Ti2Ru3Ga in P-3m1, No. 164, indium on the gallium site, sublattice concentration 1/6
functional: LDA
remark: doubtful: it includes the strain energy of another functional's geometry
ΔE_sub: 1.19 eV

RuPtNi2Al2 in P4mm, No. 99, neutral platinum-on-aluminum antisite defect (8-fold site), supercell size: 24 atoms
functional: r2SCAN+rVV10
mean density of states in a window of roughly ±0.4 eV centred on EF: 0.829 states/eV per atom

CdPSe2S in C2/m, sheet, 2 layers
functional: HSE06+D3
calculated minimum direct band gap: 2.868 eV
hole effective mass mh* harmonically averaged over directions: 0.553 m0

RbLaSiC4N8 in I-4, No. 82
functional: HSE06
calculated width of the largest electronic gap close to EF: 5.569 eV
calculated ε(lowest unoccupied) − ε(highest occupied): 5.569 eV

LaScHfPt2 in I-4m2, Zr substituting for Hf, 20% Zr
functional: r2SCAN
mean density of states in a window of roughly ±0.4 eV centred on EF: 0.820 states/eV per atom

cristobalite-type germania in P41212, No. 92, platinum on the germanium site, sublattice concentration 1/8
functional: N12
total spin magnetic moment of the cell: 2 μ_B
largest atomic spin magnetic moment: 0.843 μ_B

MgRh4Se8 in F-43m, (001) surface, 15.6 Å film
functional: LDA
calculated energy gap: 0.00 eV

delafossite PdCoO2 in R-3m, No. 166, beryllium on the cobalt site, sublattice concentration 1/7
functional: WC
mean density of states in a window of roughly ±0.4 eV centred on EF: 0.528 states/eV per atom

Ag2CdSiS4 in Pmn21, No. 31, selenium on the sulfur site (site 1 of 3), sublattice concentration 1/16
functional: r2SCAN
a: 7.660 angstrom
unit cell dimension b: 7.074 angstrom
cell parameter along the c axis: 6.628 angstrom
mean separation between the doped site and its nearest neighbour (NN): 2.267 angstrom
change in average atomic volume: 0.898 %

Cd2Hg3Se3Te2 in Cm, No. 8, phosphorus on the selenium site (site 3 of 3), sublattice concentration 1/9
functional: PBEsol
ΔE_sub: 1.14 eV

MgAg2MnO4 in P2/m, No. 10
functional: PBEsol+SOC
largest atomic spin magnetic moment: 2.752 μ_B
largest orbital moment magnitude on any atom: 0.019 μ_B

TiTaSb(100) slab in I4/mmm, No. 139, 4.0-Å-thick slab
functional: r2SCAN
mean density of states in a window of roughly ±0.2 eV centred on EF: 1.295 states/eV per atom